DFT results

Crystal, Space group, Case, Method, Result
Y2IrNi, P21/m, "(100) surface, 10.4 Å film", PET-OMat-S (machine-learned potential), surface energy γ 0.81 J m⁻²
PdSnSe2, R-3m, "(11-20) surface, 3.9 Å film", PBEsol+DMFT, maximum dynamically screened moment of a d shell in the paramagnetic state 0.098 Bohr magnetons; largest instantaneous d-shell magnetic moment 0.851 Bohr magnetons; quasiparticle mass enhancement 1.103